Calculated properties

wurtzite AlN [P63mc], Zn on Al's site next to Zr on Al's site, charge -1, spin 1/2, about Cs symmetry, nucleus: Al with 4 N at 1.82 to 1.90 Å, 3.14 Å from the atom with the most spin, mean of 2 alike by HSE06 (remark: the isotropic part lacks core polarization) => isotropic ²⁷Al hyperfine coupling a 4.05 MHz, axial ²⁷Al hyperfine coupling b (A∥ = a + 2b) 0.94 MHz
sapphire (aluminum oxide), substitutional La impurity at the Al site complexed with a substitutional Ge impurity at the Al site, charge +2, spin 1/2, about C1 symmetry, nucleus: Al with 6 O at 1.78 to 2.03 Å, 1.99 Å from the atom with the most spin by PBEsol on HSE06 geometries (remark: the isotropic part lacks core polarization) => isotropic ²⁷Al hyperfine coupling a -10.9 MHz, axial ²⁷Al hyperfine coupling b (A∥ = a + 2b) 0.63 MHz